Computed values

With r2SCAN+SOC, we obtain for a gold-for-niobium substitution (site 2 of 2) in orthorhombic NbIr [#51] (1 out of 12) (remark: doubtful: it includes the strain energy of another functional's geometry) a substitution energy of 1.15 eV. Calculations on Al substituting for B (site 1 of 3) in NbW2MoB4 [Amm2] (1 in 12) with DFT (r2SCAN) yield a lattice constant a of 6.314 Å, a lattice constant b of 3.218 Å, a lattice constant c of 8.650 Å, a mean distance from the doped site to its 2 nearest neighbours of 2.086 Å and a change in volume per atom of 3.783 %. With r2SCAN+D3(BJ), we obtain for a silver-for-strontium substitution (4-fold site) in orthorhombic SrHfO3 [#63] (1 out of 8) a net spin moment of the cell of 1 μB and a largest spin moment on one atom of 0.337 μB. Calculations on orthorhombic PbGeSi3 [#44] with SOGGA yield a density of states within about 0.4 eV of the Fermi level of 0.082 states/eV per atom. With PET-OMat-S (machine-learned potential), we obtain for tetragonal SrCo2Sb2 [#139] a shear modulus (Hill average) of 33.49 GPa, a Young's modulus (Hill average) of 85.58 GPa, an elastic constant C11 of 127.7 GPa, an elastic constant C12 of 39.01 GPa, an elastic constant C13 of 43.84 GPa and an elastic constant C33 of 80.76 GPa. With DFT (r2SCAN), we obtain for trigonal ordered Cs0.5Na2.5Bi [#156] (remark: doubtful: it includes the strain energy of another functional's geometry) a formation energy of -0.48 eV per atom. Calculations on a neutral tungsten vacancy in orthorhombic WSSe [#62] (24-atom simulation cell) with SCAN yield a computed gap between filled and empty levels of 0.000 eV. With hybrid DFT (HSE06), we obtain for a tetragonal CaCo2P2(100) slab [#129] (7.7 Å thin film) a computed band gap of 0.00 eV. With DFT (LDA), we obtain for monoclinic USb2O6 [#12] (remark: doubtful: the result may have an error that comes from the set-up or the analysis) a mean electron effective mass of 6.72 electron masses. With DFT (PBEsol), we obtain for tetragonal HfPt2Au [#123] a volume of 16.8 Å³ per atom. With r2SCAN+D3(BJ)-ATM, we obtain for tetragonal BeZnGe2As4 [#82] a formation energy of -0.22 eV per atom. Calculations on a carbon-for-nitrogen substitution (site 2 of 3) in rhombohedral GaAl5N5P [#146] (1 out of 10) with r2SCAN0 yield a computed widest gap near the Fermi level of 2.757 eV, a computed gap between filled and empty levels of 0.000 eV, a net spin moment of the cell of 1 μB and a largest spin moment on one atom of 0.249 μB.